DFT results

| compound | symmetry | system | functional | result |
|---|---|---|---|---|
| fluorite-type CoSi2 | - | (111) surface, slab thickness = 15.3 Å | r2SCAN meta-GGA | surface energy σ 1.65 J m⁻² |
| CdSnTe3 | R3m | - | PET-OMat-S (machine-learned potential) | E_f -0.19 eV per atom |
| TiWRu2 | P4/mmm | (110) surface, slab thickness = 6.3 Å | PET-OMat-S (machine-learned potential) | surface energy σ 2.43 J m⁻² |
| ZrTa5C6 | P-3m1 | neutral carbon interstitial, periodic cell with 36 atoms | DFT (PBE) | maximum host-atom displacement Δr_max 0.380 Å |